{"compound": "NaCl-type vanadium monohydride", "method": "DFT-PBEsol", "remark": "without LO-TO splitting", "highest Γ-point phonon frequency [cm^-1]": 1044}
{"compound": "AlBi2N3", "space_group": "P-3m1, No. 164", "system": "at 3 GPa", "method": "DFT (r2SCAN)", "average DOS within approximately ±0.2 eV of the Fermi level [states/eV per atom]": 0.133}
{"compound": "O4Sn3Zn", "space_group": "P4mm, No. 99", "method": "DFT (LDA)", "m_e* [m_e]": 0.54}
{"compound": "YSc7N8", "space_group": "P2/m", "method": "DFT-PBE", "calculated E_g [eV]": 0.00}
{"compound": "O4SiSn", "space_group": "Cmmm, No. 65", "system": "at 3 GPa", "method": "HSE06@PBE", "calculated E_g [eV]": 4.20}
{"compound": "Li10Mn3F16", "space_group": "R-3m", "method": "PBE+U", "largest local spin magnetic moment μ_spin [Bohr magnetons]": 4.640}
{"compound": "Ba4O15SrZr5", "space_group": "Cmmm, No. 65", "system": "+1.5% biaxial strain in the (001) plane", "method": "rigid-ion Morse (force field)", "E_strained − E_unstrained [meV atom⁻¹]": 8.302, "⟨σ_∥⟩ (tension positive) [GPa]": 5.788}
{"compound": "wurtzite gallium monoarsenide", "system": "+1.5% biaxial strain in the (0001) plane, other dimensions held", "method": "GW (G0W0@PBE)", "calculated E_g [eV]": 0.98, "measured": "unstrained GaAs (F-43m): band gap = 1.43 eV (bulk)"}
{"compound": "half-Heusler AsLiMg", "system": "-0.75% uniaxial strain along [001]", "method": "DFT-PBE", "ρ_calc [g/cm^3]": 2.967, "mean nearest-neighbor separation [Å]": 2.682, "shortest Li–neighbor distance in the first coordination shell [Å]": 2.682, "longest Li bond length in the first coordination shell [Å]": 2.682, "average strain perpendicular to the loading direction [%]": 0.151}
{"compound": "HgMgTe3Zn", "space_group": "Cm, No. 8", "method": "DFT-PBEsol", "volume [A^3/atom]": 31.9}
{"compound": "MoO6Re", "space_group": "P4mm, No. 99", "method": "DFT (r2SCAN)", "volume [A^3/atom]": 13.6}
{"compound": "As2GaTl", "space_group": "P4/mmm, No. 123", "method": "DFT-PBEsol", "ρ_calc [g/cm^3]": 8.003, "mean nearest-neighbor separation [Å]": 2.776, "lattice constant a [Å]": 3.598, "unit-cell edge length c [Å]": 6.796, "average nearest-neighbor distance at the 8-coordinate Ga site [Å]": 2.828}